We ran DFT-r2SCAN on a (001)-oriented Au2Sn surface [I4/mmm] (12.7 Å film) and found that its surface energy is 1.0 J/m2.
When the (010) surface of SrRhZn [Pnma] (9.0 Å film) is calculated with DFT-PBEsol, the work function is 3.2 eV.